{"formula": "ordered AlSb0.125As0.875", "sg": "F-43m, No. 216", "case": "Al-site Si (Si_{Al}), ordered alloy, 16e site, 3 As + 1 Sb neighbours at a mean 2.49 Å", "xc": "DD-RSH-CAM", "distance from the Si atom to its nearest neighbour, As (charge +1) [Å]": 2.39, "displacement of the Si atom from the lattice site (charge +1) [Å]": 0.02}